Computed values

DFT-r2SCAN run on Zn5Pd6Mg(010) slab [Cmmm, no. 65], 6.1 Å film finished: average nearest-neighbor distance = 2.615 angstrom, extent of the slab's atomic coordinates along the surface normal = 4.231 angstrom, shortest interatomic distance = 2.583 angstrom
DFT-r2SCAN run on TiWO4(010) slab [P21212, no. 18], 9.9 Å film finished: average nearest-neighbor distance = 1.873 angstrom, extent of the slab's atomic coordinates along the surface normal = 9.293 angstrom, shortest interatomic distance = 1.771 angstrom